DFT results

* CaO6SrZr2 (#123): r²SCAN calculated lowest direct bandgap 4.202 eV
* cubic GeTe: WC calculated lowest direct bandgap 0.198 eV